DFT results

1. SnO2 (I-4): r2SCAN meta-GGA theoretical Eg 2.8 eV; vs lab value: SnO2 (rutile, P42/mnm): band gap 3.62 eV (298 K)
2. Sc2SrBa2S6 (#107): GGA-PBE (remark: doubtful: it includes the strain energy of another functional's geometry) E_form -2.0 eV per atom